Computed values

Calculations on the Mg-Ni-Al compound MgNiAl2 in Cmcm with DFT-r2SCAN yield a net magnetization of 0.00 μB per atom.